Simulation summary

Q: What does HSE06 give for orthorhombic Sb3GaN2As2 in Cmm2 (constrained to the In3GaN2As2 lattice)?
A: The theoretical band gap is 0.0 eV.

Q: What does HSE06 give for YAP (yttrium monoaluminate) (at a pressure of 3 GPa)?
A: The theoretical band gap is 7.4 eV.